formula, symmetry, case, functional, remark, result
SrAuS₂, "R3̄m, No. 166", -, HSE06, doubtful: the cell's symmetry or starting geometry may have kept it from a lower structure, elastic constant C44 -2.05 GPa
GeH₄, "C2/c, No. 15", external pressure of 2 GPa, r2SCAN-L, -, electron effective mass 0.50 electron masses
Pd6NiBi, P4/mmm, -, PBEsol+SOC, -, magnetic moment 0.15 μB per atom
NiPd₃, "Cmmm, No. 65", -, PBEsol, -, volume 13.7 Å³ per atom
PbMg₂ZnTe₄, "Pmm2, No. 25", -, PET-OMat-S (machine-learned potential), without LO-TO splitting, highest zone-center phonon 243 cm⁻¹
CsMnBr₃, "P6₃/mmc, No. 194", under biaxial strain of +2% in the (0001) plane, PBEsol+U, not the ground state, magnetic moment 1.00 μB per atom
CSe2, C2/c, -, DD-r2SCANH, -, calculated smallest direct gap 3.501 eV
ZrNbIr₁₀, "C2/m, No. 12", -, HSE06, -, formation energy -0.50 eV per atom
TaTi₃SiC₂, "Cmcm, No. 63", -, r2SCAN+SOC, -, formation energy -0.89 eV per atom
HgPb₃Se₂Te₂, "Cmmm, No. 65", under biaxial strain of -1.2% in the (010) plane, GFN1-xTB (tight binding), -, "energy relative to the unstrained cell 6.370 meV/atom; mean in-plane stress, positive in tension -3.205 GPa"
RbLi₂BrCl₂, "Immm, No. 71", under uniaxial strain of +1.6% in the [010] direction, N12-SX, -, calculated band gap 6.08 eV
Cu2ZnHfS4, I-4, -, PET-OMat-S (machine-learned potential), -, elastic constant C44 28.47 GPa; Poisson's ratio (Hill average) 0.369; longitudinal speed of sound in a polycrystal 4.468 km/s; transverse speed of sound in a polycrystal 2.033 km/s; elastic Debye temperature 250.9 K